DFT results

| Crystal | Symmetry | Case | Functional | d_min(O-Si) [Å] | d_min(O-Ta) [Å] | Distance from O to the nearest ideal Si lattice site [Å] | Jump length of O [Å] |
|---|---|---|---|---|---|---|---|
| TaSi2 | #180 | oxygen diffusing interstitially, highest saddle point for diffusion in the (001) plane, O coordinated by 2 Si and 1 Ta | r2SCAN meta-GGA | 1.74 | 2.07 | 1.47 | 1.11 |